DFT results

The (100) face of Ba2MgAsSb in Cmc2_1 (d_slab = 9.5 Å) was studied in DFT (r2SCAN), where its electron affinity equals 2.5 eV.
Within r²SCAN+D3(BJ), a sheet of WMo4Se10 in Cm (N = 2 layers) (remark: doubtful) is found to have an electron affinity of 4.0 eV.